Simulation summary

DFT-r2SCAN run on AlAs (aluminum arsenide), Mo_Al, net charge: +1, number of unpaired electrons: 2 finished: displacement of Mo from the lattice site = 0.01 Å